formula, symmetry, method, s11(0 K) [1/TPa], s22(0 K) [1/TPa], s33(0 K) [1/TPa], s12(0 K) [1/TPa], s13(0 K) [1/TPa], s23(0 K) [1/TPa]
Bi2SiO5, Cmc21, r2SCAN, 10.0, 8.72, 6.31, -4.04, -0.75, -0.78